Computed values

formula  space group  functional  enthalpy of mixing ΔH$_{mix}$ from the C2/m end members Nb$_{2}$As$_{3}$P and Ta$_{2}$As$_{3}$P [meV per atom]
TaNbAs$_{3}$P  Cm  PBE  -0.539